DFT results

When tetragonal PdTi5 (space group P4/mmm, #123) is calculated with BLYP (remark: doubtful: it relaxed to a cell whose proportions differ from the given one's by over 8%), the E_f is -0.19 eV per atom.
When orthorhombic Zn2La3Si (space group Cmmm, #65) is calculated with HSE06 hybrid DFT, the E_f is -0.45 eV per atom.